DFT results

Task: estimate the HSE06+D3 result for C₂₈H₂₄N₂O₄Se₄ [P1̄].
Answer: computed smallest direct gap 1.853 eV

Q: What does MACE-MPA-0 (machine-learned potential) give for Al₆Rh₂IrCo₂Ru [Pmm2] (ordered Pmm2 structure with 33% unlike-atom pairs)?
A: The atomic volume is 13.0 A^3/atom.

Q: What does DFT-r2SCAN give for ordered K₂CuP₀.₅Sb₀.₅ [Amm2]?
A: The arithmetic mean of the Voigt and Reuss shear moduli is 10.21 GPa, the Young's modulus (Voigt–Reuss–Hill average) is 26.67 GPa, the Poisson's ratio (Voigt–Reuss–Hill average) is 0.306, the longitudinal sound speed in the polycrystalline material is 3.446 km s⁻¹ and the transverse sound velocity v_t of the polycrystalline aggregate is 1.822 km s⁻¹.

Task: estimate the SevenNet-l3i5 (machine-learned potential) result for Mn3Ga4 [Immm].
Answer: ΔE_f -0.03 eV per atom

Task: estimate the DFT-r2SCAN result for Ir₃MoHf₄ [I4/mmm].
Answer: N(E) within ~0.2 eV of E_F 0.336 states/eV per atom, arithmetic mean of the Voigt and Reuss shear moduli 93.15 GPa, Young's modulus (Voigt–Reuss–Hill average) 243.8 GPa, elastic modulus C11 340.6 GPa, elastic modulus C12 166.1 GPa and elastic modulus C13 129.5 GPa

Task: estimate the DFT-r2SCAN result for Cs2TaOBr5 [I4mm] (at 6 GPa).
Answer: computed smallest direct gap 1.905 eV

Q: What does HSE06+D3(BJ) give for Sn₂H₇N₃O₂ [P1̄]?
A: The atomic volume is 11.9 A^3/atom.

Q: What does DFT-r2SCAN give for Co₂RuTa [I4/mmm] (-1.6% biaxial strain parallel to (001))?
A: The lattice strain perpendicular to the (001) planes is 1.458 %.

Task: estimate the DFT-PBEsol result for Ni₂Fe₇ [P3̄m1] ((0001) plane strained biaxially by +3.6%, remaining dimensions unchanged).
Answer: strain energy per atom 40.05 meV/atom and average in-plane stress (tensile positive) 14.92 GPa

Q: What does DFT-HSE06 give for Co₄FeZr [F4̄3m] (-3.6% biaxial strain parallel to (001))?
A: The N(E) within ~0.2 eV of E_F is 0.482 states/eV per atom, the spin polarisation in the vicinity of the Fermi level is -21.97 % and the largest single-site spin moment (m_max) is 3.272 μ_B.

Task: estimate the rev-vdW-DF2 result for HfOI2 [R3m].
Answer: density 7.837 g/cm³, mean nearest-neighbor separation 2.619 Å, cell parameter a 3.703 Å, cell length c 24.00 Å and average nearest-neighbor distance at the 3-coordinate Hf site 2.138 Å

Task: estimate the DFT-r2SCAN result for NbPbNO₂ [P4/mmm] (at p = 6 GPa).
Answer: cell parameter a 3.988 Å, cell length c 4.094 Å, density 8.829 g/cm³, mean nearest-neighbor separation 2.170 Å, minimum distance from N to its nearest neighbors 2.047 Å and distance from N to its farthest first-shell neighbor 2.047 Å

Q: What does DFT-HSE06 give for ordered MgSn₀.₅Si₀.₅N₂ [I4̄] (-4.5% biaxial strain parallel to (001))?
A: The computed energy gap is 3.61 eV.

Task: estimate the DFT-HSE06 result for Sc6CN2 [C2/m].
Answer: ΔE_f -1.14 eV per atom

Q: What does PET-MAD-S 1.6 (machine-learned potential) give for Li₃Ag₅ [P4/mmm]?
A: The K_0 is 39 GPa.

Q: What does DFT-PBEsol give for Mn₂U [Cmcm]?
A: The computed energy gap is 0.00 eV.
Experimentally, Mn2U (MgCu2 type, Fd-3m) has a band gap of 0 eV (metallic, no gap).

Task: estimate the HSE03 result for BiSn₂Cu₆Ni₃ [P3m1].
Answer: atomic volume 14.3 A^3/atom

Task: estimate the SG4 result for Hf₃S₅Te [P31m].
Answer: average electron effective mass 0.55 m_e

Q: What does TASK give for BiOsBa₂O₆ [R3̄]?
A: The average electron effective mass is 0.67 m_e.

Task: estimate the BLYP result for Pt₉FeMo₂ [P4/mmm] (cell parameters taken from Cr₂FePt₉) (remark: doubtful).
Answer: total magnetic moment per atom 0.16 μB per atom

Q: What does TASK give for GeClF₃ [Cmc2₁] (at p = 3 GPa)?
A: The average electron effective mass is 0.87 m_e.

Task: estimate the SevenNet-l3i5 (machine-learned potential) result for Al₂CaSb [P4/mmm].
Answer: lowest zone-center optical phonon frequency (negative if imaginary) 53.63 cm⁻¹

Q: What does DFT-HSE06 give for BiCuCa [P4/nmm] (remark: doubtful: it includes the strain energy of another functional's geometry)?
A: The ΔE_f is -0.60 eV per atom.

Task: estimate the vdW-DF-cx result for Se₃Te₂ [Cc].
Answer: average electron effective mass 0.37 m_e